First-principles data

Calculations on Ti$_2$Si (space group #194) with r2SCAN yield a colour CIELAB (L*) of 78, a colour CIELAB (a*) of -2, a colour CIELAB (b*) of 2 and a colour CIELAB (C*) of 3.
With r2SCAN, we obtain for the 119Sn Mössbauer spectrum of K$_3$Sn(HF$_2$)F$_6$ (space group #15) an isomer shift against CaSnO3 or SnO2 (Sn) of -0.26 mm/s, a quadrupole splitting (Sn) of -0.18 mm/s, a field gradient Vzz (Sn) of 2.09 ×10²¹ V/m² and a field gradient's asymmetry (Sn) of 0.54.
Calculations on Nd$_2$Sm$_2$NICl$_4$ (space group #12) with r2SCAN+rVV10 (remark: 4f levels left out) yield a theoretical band gap with spin-orbit coupling of 0.00 eV.
With r2SCAN, we obtain for Mg$_8$AgZn$_2$ (space group #12) a states at the Fermi level per eV per atom of its element (Ag 4d) of 0.021 and a states at the Fermi level per eV per atom of its element (Zn 3d) of 0.004.